First-principles data

1. In2GaAs3 (P3m1): DFT (LDA) volume 25.7 A^3/atom
2. Cs3KLi2P2 (Pm): hybrid DFT (HSE06) E_form -0.37 eV per atom